Calculated properties

Task: estimate the rVV10 result for HfZrCl₈ (space group P2) (remark: doubtful).
Answer: mean electron effective mass 5.81 m_e

Task: estimate the rev-vdW-DF2 result for molybdic oxide-II (space group P2₁/m) (remark: doubtful).
Answer: mean electron effective mass 0.99 m_e

Task: estimate the GGA-PBEsol result for Al₅InWO₁₂ (space group P1).
Answer: mean electron effective mass 2.82 m_e

Task: estimate the PBE+rVV10L result for La₂Y₂Sc₃AlO₁₂ (space group P-4).
Answer: mean electron effective mass 0.91 m_e

Q: What does PBE+D3(BJ) give for InGaS₃ (space group R3c)?
A: The mean electron effective mass is 0.07 m_e.

When Sb2Se3 (Pnma) is measured, the electron mass is 2.2 m_e.
Q: What does PBE+D3(BJ) give for Sb₂Se₃ (antimony(III) selenide) (space group Pnma) (remark: doubtful: the k-points may have missed a band edge, or a crossing of bands)?
A: The mean electron effective mass is 0.51 m_e.

Q: What does revPBE+D3(BJ) give for Cu₃In₂AlO₆ (space group C2/m)?
A: The mean electron effective mass is 0.55 m_e.

Task: estimate the GFN1-xTB (tight binding) result for Cu6BrCl5 (space group P31m).
Answer: mean electron effective mass 0.39 m_e

Q: What does RPBE give for Mg₃ZnTe₄ (space group P-43m)?
A: The mean electron effective mass is 0.17 m_e.

Q: What does GGA-PBEsol give for SiGe₃S₄Se₄ (space group P1)?
A: The mean electron effective mass is 0.53 m_e.

Q: What does r²SCAN give for cubic Sr2NiWO6 (space group Fm-3m) (remark: doubtful)?
A: The mean electron effective mass is 0.81 m_e.

Task: estimate the GGA-PBE result for Zr₃Ge₃N₈ (space group C2).
Answer: mean electron effective mass 0.75 m_e

Task: estimate the GGA-PBE result for Ba₄ZnCd₃O₄Se₄ (space group Pm).
Answer: mean electron effective mass 0.28 m_e

Q: What does GGA-PBEsol give for Hf4SiGe3O16 (space group P-43m)?
A: The mean electron effective mass is 0.73 m_e.

Q: What does r²SCAN give for Zr3TiPd4Sn4 (space group P-43m)?
A: The mean electron effective mass is 0.64 m_e.

Q: What does GGA-PBEsol give for LaYTa₂O₈ (space group P2)?
A: The mean electron effective mass is 1.70 m_e.

Task: estimate the rVV10 result for WMoO₆ (space group Pmn2₁).
Answer: mean electron effective mass 0.83 m_e

Q: What does GLLB-SC give for SnGeS₂Se₂ (space group C2)?
A: The mean electron effective mass is 0.32 m_e.

Task: estimate the rev-vdW-DF2 result for CdSiCl₆ (space group R3).
Answer: mean electron effective mass 0.65 m_e

Task: estimate the GGA-PBE result for Ga2Al2Se3S3 (space group Cm).
Answer: mean electron effective mass 0.18 m_e

Q: What does rev-vdW-DF2 give for Sb₂S₃ (antimony(III) sulfide) (space group P-3m1)?
A: The mean electron effective mass is 0.20 m_e.

Task: estimate the PBEsol+D3(BJ) result for LiZnP (lithium zinc phosphide) (space group F-43m).
Answer: mean electron effective mass 0.31 m_e

Q: What does r²SCAN give for Na2LiN3C3O3 (space group Cm)?
A: The mean electron effective mass is 0.65 m_e.

Q: What does LAK give for BaPbSn₂O₆ (space group Pmm2)?
A: The mean electron effective mass is 0.26 m_e.